First-principles data

IrO2 [P42/mnm], He trapped at a vacancy of O, He coordination: 5 O + 2 Ir by DFT-r2SCAN -> minimum He-O distance 1.98 angstrom, minimum He-Ir distance 2.23 angstrom, He offset from the closest perfect-lattice O position (a vacancy) 1.52 angstrom